Simulation summary

| formula | symmetry | case | functional | result | lab value |
|---|---|---|---|---|---|
| ZnAl2GeO6 | P-6m2 | at 4.5 GPa | r2SCAN+D3(BJ) | electronic density of states near the Fermi level (within about 0.2 eV) 0.074 states/eV per atom | - |
| NiCoCaAs2 | I-4m2 | -1% biaxial strain in the (110) plane | MACE-MPA-0 (machine-learned potential) | mean atomic volume 16.4 Å³/atom | - |
| tetragonal ZrO2 | - | +3% uniaxial strain along [110] | PBE0 | theoretical lowest direct band-gap energy E_dir 6.303 eV | ZrO2 (tetragonal, P42/nmc): smallest direct gap = 5.87 eV (film, nanostructure, 5 nm layers in Al2O3 nanolaminate, Al2O3 absorption subtracted, optical transmission and reflection) |
| Sn2AuSb2 | C2/c | - | r2SCAN | electronic density of states near the Fermi level (within about 0.2 eV) 0.386 states/eV per atom | - |